Calculated properties

BaLaO (space group P4/nmm), neutral O vacancy, 24-atom cell
functional: PBEsol
remark: doubtful: it relaxed to a cell whose proportions differ from the given one's by over 8%
DOS within ~0.4 eV of E$_{F}$: 1.291 states/eV per atom

Cu$_{7}$Sn intermetallic (space group Fm$\bar{3}$m), $\mathrm{V_{Cu}}^{0}$ (next to 10 Cu and 2 Sn), simulation box of 32 atoms
functional: PBEsol
DOS within ~0.4 eV of E$_{F}$: 0.308 states/eV per atom

Zr$_{2}$BiAs (zirconium bismuth arsenide) (space group P6$_{3}$/mmc), $\mathrm{Cd_{Bi}}$, on 1 of 8 sublattice sites
functional: BEEF-vdW
DOS within ~0.4 eV of E$_{F}$: 0.477 states/eV per atom

LaNiCu11 (space group P-1)
functional: r2SCAN
DOS within ~0.4 eV of E$_{F}$: 0.358 states/eV per atom

nickel trialuminide (NiAl$_{3}$) (space group Pmmm)
functional: AM05
DOS within ~0.4 eV of E$_{F}$: 0.398 states/eV per atom

TiV5Sb2 (space group P-4m2), neutral Ti-on-V antisite (site 1 of 2), 32-atom cell
functional: HSE06
DOS within ~0.4 eV of E$_{F}$: 0.646 states/eV per atom

Sc$_{4}$As$_{3}$Se (space group Cmmm), $\mathrm{I_{Se}}$, on 1 of 4 sublattice sites
functional: PBEsol
DOS within ~0.4 eV of E$_{F}$: 0.309 states/eV per atom

Sr$_{2}$RuRhGe$_{2}$ (strontium ruthenium rhodium germanide) (space group P$\bar{4}$m2), $\mathrm{Rh_{Ge}}^{0}$, simulation box of 24 atoms
functional: MS-PBEl
DOS within ~0.4 eV of E$_{F}$: 0.517 states/eV per atom

YRhPtSi$_{2}$ (yttrium rhodium platinum silicide) (space group P4/nmm), $\mathrm{V_{Y}}^{0}$, simulation box of 40 atoms
functional: r2SCAN
DOS within ~0.4 eV of E$_{F}$: 0.314 states/eV per atom

LaRhSi$_{2}$ (lanthanum rhodium silicide) (space group P2$_{1}$/m), $\mathrm{Rh_{Si}}^{0}$ (3-fold site), simulation box of 32 atoms
functional: PBEsol
DOS within ~0.4 eV of E$_{F}$: 0.525 states/eV per atom

Ga3Al3N5P (space group Cm), O substituting for N (site 1 of 5), 1 in 15
functional: PBEsol
DOS within ~0.4 eV of E$_{F}$: 0.065 states/eV per atom

Sc$_{2}$VIr$_{5}$B$_{2}$ (scandium vanadium iridium boride) (space group P4/mbm), $\mathrm{Mn_{Ir}}$ (4-fold site), on 1 of 20 sublattice sites
functional: PBEsol
DOS within ~0.4 eV of E$_{F}$: 0.539 states/eV per atom
spin polarisation near the Fermi level: 15.03 %
maximum spin magnetic moment on a single atom: 0.427 μ_B

Pd2P (space group P31m)
functional: LDA
DOS within ~0.4 eV of E$_{F}$: 0.522 states/eV per atom

TaNbW$_{6}$ intermetallic (space group P4/mmm), $\mathrm{V_{Nb}}^{0}$, simulation box of 32 atoms
functional: HSE06
DOS within ~0.4 eV of E$_{F}$: 0.429 states/eV per atom

Nb3Mo3AgAl (space group R3)
functional: HSE06
DOS within ~0.4 eV of E$_{F}$: 0.809 states/eV per atom

Ir$_{4}$Zn$_{3}$Si (iridium zinc silicide) (space group I4/mmm)
functional: PBEsol
DOS within ~0.4 eV of E$_{F}$: 0.316 states/eV per atom